{"formula": "polar orthorhombic (Pca21) Hf0.5Zr0.5O2 with Lu on 12.5% of the cation sites and Ta on 12.5% of the cation sites", "case": "stress-free, one quasi-random Hf12Zr12Lu4Ta4O64 cell, lowest unconstrained path found for polarization reversal in 32 formula units", "xc": "LDA", "remark": "not checked against measurements", "activation barrier for ferroelectric switching [meV per formula unit]": 40.8}
{"formula": "reactant complex (RC) of MoOF₄(g) + cyclo[OSiH₂OSiH₂](g) → MoO(OSiH₂OSiH₂F)F₃(g)", "case": "singlet; second reactant: a molecular model of a siloxane ring of two Si; surface modeled: silica", "xc": "r2SCAN-D4//ωB97X-D3(BJ)", "remark": "not checked against measurements", "H(298 K) − ΣH(free reactants, 298 K) [kJ/mol]": -73.5}
{"formula": "am-Ga₂O₃", "case": "O atom (bonded to 3 Ga; 2.41 Å from the defect) at interstitial H (charge -1; as H on metal; nearest metals Ga at 1.6 Å, Ga at 1.9 Å, Ga at 2.8 Å, Ga at 2.9 Å and Ga at 2.9 Å)", "xc": "LAK on r2SCAN geometries", "remark": "such values missed their lab check; a learned potential made the glass; usually not the lowest form at this charge", "C_Q(¹⁷O) [MHz]": 5.55}
{"formula": "second transition state in the aqueous cleavage of the Sb-O bond of Sb(OH)2-OSb(OH)2 (a cluster model of the native oxide of a III-V compound of Sb) by acid hydrolysis with H3O⁺", "case": "3 further explicit waters, etchant at 1 mol/L, associative path; at this point: H transfer", "xc": "ωB97M-V/SMD//B3LYP-D4", "bond order (Wiberg) of the Sb–O linkage to the departing fragment": 0.61, "IAO net charge q(Sb) of the central atom [e]": 1.63, "IAO charge on the leaving O [e]": -0.91}
{"formula": "gaseous MoCl2Br", "case": "name: bromodichloromolybdenum", "xc": "ωB97M-V without VV10//ωB97X-D3(BJ)", "dipole moment [D]": 0.10}
{"formula": "O at the Cu(111)/TaN(0001) coincidence interface with Ta-terminated WC-type TaN", "case": "substituting for Cu 0.2 Å from the interface plane, towards the TaN, one solute atom per 0.66 nm², matched at 4:3 surface cells, rotated by 30°, TaN strained by -0.6% and -0.6%", "xc": "r²SCAN", "remark": "not checked against measurements; an idealized interface, with no sites tried inside the TaN; the solute relaxes over 1 Å off that site", "solute segregation energy, referenced to an interstitial site in bulk Cu (negative values favour segregation) [eV]": -1.63}
{"formula": "Cu₂O(100) surface bearing 5.6 bridging OH groups per nm², representing the native oxide of copper", "case": "reaction [C2H3O2]* + MoCl5 → Cl* + [C2H3O2]MoCl4* at a full inhibitor layer of acetic acid (bound by AcOH + OH* → C2H3O2* + H2O; 5.6 per nm²), 1.43 nm² cell, gas at 10 Pa", "xc": "transition-state theory on r2SCAN+rVV10", "remark": "not checked against measurements; from a constrained structure, not a true saddle; its electronic state is in doubt; the product can fall back, so it assumes a further step that takes 1 s; the top may be a constrained point on the way into the layer; with estimated vibrations", "common logarithm of the net per-site reaction rate in s⁻¹ at 250 °C, competition from other reactions ignored": 0.2, "common logarithm of the net per-site reaction rate in s⁻¹ at 400 °C, competition from other reactions ignored": -2.8, "common logarithm of the net per-site reaction rate in s⁻¹ at 550 °C, competition from other reactions ignored": -4.7}
{"formula": "the gas-phase dissociative ionization e⁻ + SiH3Et → SiH3 + C2H5⁺ + 2 e⁻", "xc": "CCSD(T)//ωB97X-D3(BJ)", "remark": "not checked against measurements", "thermodynamic threshold energy at 0 K [eV]": 11.66}
{"formula": "H-passivated InN(0001), except at the reaction site", "case": "reaction Al(CH3)3(g) + NH2* → NH(Al(CH3)2)* + CH4(g) (exchange with a surface group; the two bonds swap partners) at a surface In atom, H on three top atoms in four, a neighbouring In bears H, 1.30 nm² cell", "xc": "r2SCAN+rVV10", "remark": "not checked against measurements; other bonds change too; the surface rearranged as it relaxed", "energy change on going from the separated reactants to the separated products [eV]": -1.30, "E_rxn with the gaseous product still adsorbed, relative to the separated reactants [eV]": -1.42, "energy cost of desorbing the gaseous product from the surface [eV]": 0.11}
{"formula": "Y-substituted wurtzite AlN (16.7% cation-site substitution)", "case": "(0001) film at -2% biaxial strain, one quasi-random Al40Y8N48 cell", "xc": "r²SCAN", "remark": "the same calculation in r2SCAN+rVV10 missed its lab check", "kt² [%]": 5.3}
{"formula": "Al- and Ta-codoped o-Hf₀.₅Zr₀.₅O₂ (Pca2₁), Al at 6.25% and Ta at 6.25% of the cation sublattice", "case": "stress-free, one quasi-random Hf14Zr14Al2Ta2O64 cell", "xc": "r2SCAN+rVV10", "one third of the trace of the static dielectric tensor at fixed strain": 23.6, "static dielectric tensor component ε11 at fixed strain, with 1 along the long axis a": 19.7, "b-axis static k value at fixed strain": 25.6, "low-frequency dielectric constant along [001], the polar axis, at constant strain": 25.6}
{"formula": "amorphous mixed oxide of indium, gallium and zinc in the atomic proportions 4:1:1", "case": "O atom (bonded to 2 In and 2 Zn; 3.53 Å from the defect) at interstitial H (charge +1; as a hydroxyl; nearest metals In at 2.3 Å, In at 2.6 Å, Zn at 2.6 Å, In at 2.6 Å and In at 2.8 Å)", "xc": "HSE06 on r2SCAN geometries", "remark": "such values missed their lab check; a learned potential made the glass", "C_Q(¹⁷O) [MHz]": -2.73}